Simulation summary

[PET-OMat-S (machine-learned potential)] Sc-Ta-Mo compound ScTaMo4 (space group C2/m, #12): bulk modulus B = 183 GPa
[MACE-MPA-0 (machine-learned potential)] Sc-Pt-Ga compound Sc2Pt9Ga (space group P4/mmm, #123): cell volume per atom = 15.9 Å^3/atom